The reaction O-H* + Si(nPr)Cl3 → O-Si(nPr)Cl2* + HCl (Si(nPr)Cl3 = trichloro(propyl)silane) on a-HfO2 (6.7 OH/nm²) (surface cell area 1.19 nm², p = 10 Pa) was studied in transition-state theory on r2SCAN+rVV10 (remark: this method missed its lab check on sticking probabilities; a higher saddle may lie on the way; includes a rearrangement of the surface; one patch of a glass that a learned potential made; other bonds change too; the saddle may be that of another motion), where its activation energy for reaction out of the adsorbed state from the Arrhenius equation at 250 °C equals 0.43 eV, its base-10 logarithm of the Arrhenius A factor for reaction from the adsorbed precursor state in s⁻¹ at 250 °C equals 13.2 and its base-10 logarithm of the unimolecular rate constant from the adsorbed state in s⁻¹ at 250 °C equals 9.0.
Within transition-state theory on HSE06-D3(BJ)//r2SCAN+rVV10, the reaction O-[C5H10F3Si]* + MoCl5 → O-MoCl4* + [C5H10F3Si]Cl at a full inhibitor layer of (dimethylamino)dimethyl(3,3,3-trifluoropropyl)silane (bound by SiMe2(C2H4CF3)(NMe2) + H* → SiC5H10F3* + C2H7N; 2.1 per nm²), less one molecule per cell, on a-SiO2 (4.1 OH/nm²) (surface cell area 1.45 nm², p = 10 Pa) (remark: not checked against measurements; one patch of a glass that a learned potential made; the slab has a lower form; with estimated vibrations) is found to have a log₁₀ of the net reaction rate per surface site (s⁻¹) at 250 °C, side reactions ignored of -15.1, a log₁₀ of the net reaction rate per surface site (s⁻¹) at 400 °C, side reactions ignored of -11.9 and a log₁₀ of the net reaction rate per surface site (s⁻¹) at 550 °C, side reactions ignored of -9.8.
The reaction MoF6 → MoF5* + F* on TiN(111) surface with 1 ML of NH at the lattice positions of the next N layer (surface cell area 0.93 nm², p = 10 Pa) was studied in transition-state theory on optB88-vdW//r2SCAN+rVV10 (remark: r2SCAN+rVV10 missed its lab check on sticking probabilities; a structure isn't fully relaxed; crowded by its periodic images; the adsorbed molecule is an ion; the product can fall back, so it assumes a further step that takes 1 s), where its log₁₀ of the net reaction rate per surface site (s⁻¹) at 150 °C, side reactions ignored equals -6.3, its log₁₀ of the net reaction rate per surface site (s⁻¹) at 250 °C, side reactions ignored equals -5.2, its log₁₀ of the net reaction rate per surface site (s⁻¹) at 350 °C, side reactions ignored equals -4.4 and its log₁₀ of the net reaction rate per surface site (s⁻¹) at 450 °C, side reactions ignored equals -3.8.
Within transition-state theory on rev-vdW-DF2//r2SCAN+rVV10, the reaction C3H7O* + H2O → iPrOH + OH* at a full inhibitor layer of isopropanol (bound by iPrOH → C3H7O* + ½ H2; 4.0 per nm²) on bare W(110) (1.48 nm² cell, gas at 10 Pa) (remark: r2SCAN+rVV10 missed its lab check on layers' densities and losses; includes a rearrangement of the surface; the top comes before the co-reactant splits) is found to have an activation energy for reaction out of the adsorbed state from the Arrhenius equation at 250 °C of 0.20 eV and a base-10 logarithm of the unimolecular rate constant from the adsorbed state in s⁻¹ at 250 °C of 10.1.
Within transition-state theory on r2SCAN+rVV10, AlCl3 adsorbed on a full inhibitor layer of aniline (bound by aniline → C6H6N* + ½ H2; 5.4 per nm²) on bare Cu(111) (1.48 nm² cell, gas at 10 Pa) (remark: not checked against measurements; with estimated vibrations) is found to have a log10 θ_eq of the intact molecule at 250 °C, neglecting reactions of -4.7.